crystal; symmetry; method; remark; formation energy referenced to the Cm phases of Li3H3I2ClBr3 and Na3H3I2ClBr3 [meV atom⁻¹]
Br3ClH3I2LiNa2; P1, no. 1; GGA-PBEsol; doubtful: the cell and its end members may not have kept one structure; -0.015